DFT results

r²SCAN + spin-orbit coupling run on ScFe2Ge2 in I4/mmm finished: magnetic anisotropy energy density = -0.44 MJ/m³, E_MCA = -0.11 meV per magnetic atom
r²SCAN + spin-orbit coupling run on Ti4CrSb2 in I4/mcm finished: magnetic anisotropy energy density = 0.030 MJ/m³, E_MCA = 0.025 meV per magnetic atom
r²SCAN + spin-orbit coupling run on ScCoNiIn in F-43m finished: magnetic anisotropy energy density = -0.12 MJ/m³, E_MCA = -0.044 meV per magnetic atom
r²SCAN + spin-orbit coupling run on V3CrRh in C2/m finished: magnetic anisotropy energy density = 0.096 MJ/m³, E_MCA = 0.0098 meV per magnetic atom
r²SCAN + spin-orbit coupling run on MoFe4Al3 in P4/mmm finished: magnetic anisotropy energy density = 0.081 MJ/m³, E_MCA = 0.013 meV per magnetic atom
r²SCAN + spin-orbit coupling run on BaMn2Ge2 in I4/mmm finished: magnetic anisotropy energy density = 0.36 MJ/m³, E_MCA = 0.12 meV per magnetic atom
r²SCAN + spin-orbit coupling run on Mo2Co3Ga in P63/mmc finished: magnetic anisotropy energy density = -2.38 MJ/m³, E_MCA = -0.38 meV per magnetic atom
r²SCAN + spin-orbit coupling run on Pt2NiGe in P4/mmm finished: magnetic anisotropy energy density = 6.34 MJ/m³, E_MCA = 2.2 meV per magnetic atom
r²SCAN + spin-orbit coupling run on NbFe2Ni8 in C2/m finished: magnetic anisotropy energy density = 0.23 MJ/m³, E_MCA = 0.022 meV per magnetic atom, μ₀H_a = 0.64 T, hardness parameter κ = 0.60, BH_max limit = 160 kJ/m³
r²SCAN + spin-orbit coupling run on MnPt5Sb in P4/mmm finished: magnetic anisotropy energy density = -0.33 MJ/m³, E_MCA = -0.24 meV per magnetic atom
r²SCAN + spin-orbit coupling run on MnPd7Ge2 in I4/mmm finished: magnetic anisotropy energy density = -0.19 MJ/m³, E_MCA = -0.19 meV per magnetic atom
r²SCAN + spin-orbit coupling run on Sc2CoNi3 in R-3m finished: magnetic anisotropy energy density = 0.63 MJ/m³, E_MCA = 0.32 meV per magnetic atom
r²SCAN + spin-orbit coupling run on Co2Rh9Zn in P4/mmm finished: magnetic anisotropy energy density = -0.20 MJ/m³, E_MCA = -0.099 meV per magnetic atom
r²SCAN + spin-orbit coupling run on MnIr4CuGa2 in P4/mmm finished: magnetic anisotropy energy density = 0.34 MJ/m³, E_MCA = 0.23 meV per magnetic atom
r²SCAN + spin-orbit coupling run on Sc3Co2Cu in P4/mmm finished: magnetic anisotropy energy density = -0.067 MJ/m³, E_MCA = -0.020 meV per magnetic atom
r²SCAN + spin-orbit coupling run on Mn4CuGaC2 in P-6m2 finished: magnetic anisotropy energy density = 0.24 MJ/m³, E_MCA = 0.034 meV per magnetic atom